First-principles data

According to MACE-MPA-0 (machine-learned potential), the (111) surface of IrSn2 [Fm-3m] (3.7 Å film) has an E_surf of 0.76 J m-2.
According to DFT-LDA, a (11-20)-oriented BeK4PAs surface [R3m] (14.2 Å film) (remark: doubtful: it includes the strain energy of another functional's geometry) has an E_surf of 0.43 J m-2.
According to DFT (PBEsol), a (110)-oriented indium surface [Im-3m] (21.5 Å film) (remark: doubtful: it includes the strain energy of another functional's geometry) has an E_surf of 0.42 J m-2. Experiment gives In (I4/mmm) a mean surface energy of 0.6 J/m².
At the DFT (PBEsol) level, the (010) surface of Cd2SnO4 [Pbam] (14.9 Å film) shows an E_surf of 0.96 J m-2.
According to PET-MAD-S 1.6 (machine-learned potential), a (100)-oriented AlGa2As3 surface [I-4m2] (6.1 Å film) has an E_surf of 0.78 J m-2.
At the DFT (PBEsol) level, a (010)-oriented TiSc2SiO7 surface [Cm] (4.3 Å film) shows an E_surf of 1.41 J m-2.
At the DFT (PBE) level, a (110)-oriented InScN2 surface [P4/mmm] (6.8 Å film) (remark: doubtful: it includes the strain energy of another functional's geometry) shows an E_surf of 0.85 J m-2.
At the optB88-vdW level, a (11-20)-oriented Ga3PAsSb surface [P3m1] (4.1 Å film) (remark: doubtful: it includes the strain energy of another functional's geometry) shows an E_surf of 0.54 J m-2.
At the DFT (PBE) level, the (11-20) surface of BaCuP [P63/mmc] (4.2 Å film) shows an E_surf of 0.58 J m-2.
At the DFT (PBE) level, a (100)-oriented Al4CuRu surface [P21/m] (12.4 Å film) (remark: doubtful: it includes the strain energy of another functional's geometry) shows an E_surf of 1.55 J m-2.
At the LAK level, the (010) surface of marcasite-type RuSb2 [Pnnm] (13.3 Å film) (remark: doubtful: it includes the strain energy of another functional's geometry) shows an E_surf of 0.91 J m-2.
According to DFT (PBEsol), a (110)-oriented zinc-blende indium antimonide surface [F-43m] (9.4 Å film) (remark: doubtful: it includes the strain energy of another functional's geometry) has an E_surf of 0.47 J m-2.
At the DFT (PBE) level, a (100)-oriented AuCd-type PtMo surface (11.2 Å film) shows an E_surf of 2.30 J m-2.
According to RPBE, a (11-20)-oriented TiAu2MgGe2 surface [R3m] (8.6 Å film) (remark: doubtful: it includes the strain energy of another functional's geometry) has an E_surf of 0.95 J m-2.
At the MEAM (force field) level, the (11-20) surface of Fe5Ni [R-3m] (7.8 Å film) shows an E_surf of 1.02 J m-2.
At the DFT (r2SCAN) level, a (0001)-oriented dhcp cobalt surface (13.9 Å film) (remark: doubtful: it includes the strain energy of another functional's geometry) shows an E_surf of 2.25 J m-2. In the lab, Co (phase not stated) shows a mean surface energy of 1.95 J/m² (at melting point).